Computed values

| compound | symmetry | case | measured | method | formation energy [eV per atom] |
|---|---|---|---|---|---|
| PaMnSi | Pnma | - | - | r²SCAN | -0.47 |
| barium hypomanganate | R-3m, rhombohedral | - | - | HSE06 | -2.21 |
| claudetite I (diarsenic trioxide) | - | - | formation enthalpy -312.8 kcal/mol for As4O6, or -1.356 eV/atom (monoclinic, 298 K) | r2SCAN+rVV10 | -1.30 |
| NH4AlF4 | P42/mbc | - | - | r2SCAN+rVV10 | -2.18 |
| KCu2TaS4 | Ama2, orthorhombic | - | - | r2SCANh | -1.04 |
| LaTi2Pd2 | C2/m, monoclinic | - | - | r²SCAN | -0.43 |
| ordered Sb2Te1.5Se1.5 | Cm, monoclinic | - | - | vdW-DF-cx | -0.20 |
| P3N3Br3F3 | Cmc2_1, orthorhombic | - | - | r2SCAN+rVV10 | -1.16 |
| AgZn2BO4 | I-42m, tetragonal | - | - | r2SCANh | -1.66 |
| ThB2C2 | P4/mbm, tetragonal | - | - | r²SCAN | -0.45 |
| Cu2VO5 | P2_1/c, monoclinic | - | - | r2SCAN+U | -1.34 |
| CaCo5P3 | Cmcm, orthorhombic | - | - | r²SCAN | -0.62 |
| hafnium mononitride | P6_3/mmc, hexagonal | - | HfN (B1, Fm-3m): formation enthalpy -88.2 kcal/mol (298 K) | r²SCAN | -1.77 |
| KSn3As3 | Pnma, orthorhombic | - | - | r2SCAN+rVV10 | -0.32 |
| V4Mn3Os | Pmmm | no spin | - | r²SCAN | -0.20 |
| Ca2(O2)F2 | P-3m1, trigonal | - | - | r2SCAN+rVV10 | -3.16 |